ωB97M-V//ωB97X-D3(BJ) gives gaseous ScCl2(OSiMe3) (name: dichloro(trimethylsiloxo)scandium) a C 2p share of the orbital emptied by vertical ionization of 50 %, a O 2p share of the orbital emptied by vertical ionization of 25 %, a Si 3p share of the orbital emptied by vertical ionization of 8 %, a H 1s share of the orbital emptied by vertical ionization of 5 %, a Cl 3p share of the orbital emptied by vertical ionization of 5 % and a root-mean-square radius of the orbital emptied by vertical ionization of 2.1 Å.